Computed values

4H-SiC, Nb dopant on a C site, 4H, C(k) site, q = +2, 1 unpaired electron, off-center Nb, phonon-carrier scattering neglected, directionally averaged
functional: HSE06 (partly with r2SCAN force constants) + T-matrix and Boltzmann transport
remark: the same calculation in r2SCAN missed its lab check on dopants that give free carriers; the defect's scattering is probably a little low; leaves out scattering by the defect's spin or reorientation; from a small supercell, whose images affect the defect strongly
lattice thermal conductivity κL (300 K, 1e17 defects/cm³): 466 W/m-K
κ_lat(300 K) at a defect concentration of 1×10¹⁸ cm⁻³: 431 W/m-K
κ_lat(300 K) at a defect concentration of 1×10¹⁹ cm⁻³: 304 W/m-K
phonon thermal conductivity at 300 K and a defect density of 1 × 10²⁰ cm⁻³: 141 W/m-K